Simulation summary

## triclinic RuCo₃Ni₂Cu₂ in P1̄, No. 2
LDA results
magnetization M: 0.71 μ_B/atom

## monoclinic NiVO₄ in C2/c, No. 15
PBEsol results
magnetization M: 0.17 μ_B/atom

## orthorhombic TaNbW₂Co₁₂ in Fmm2, No. 42
HSE06 results
magnetization M: 0.85 μ_B/atom

## tetragonal K₂NiCl₄ in I4/mmm, No. 139
r2SCAN+rVV10 results
magnetization M: 0.29 μ_B/atom